Simulation summary

perovskite YGaO$_3$ in Pnma, (010) face, against: GaAs by band alignment (HSE06, as a correction to r2SCAN) (remark: about 0.8 eV less on a face of like energy) → barrier for holes from GaAs by HSE06 2.46 eV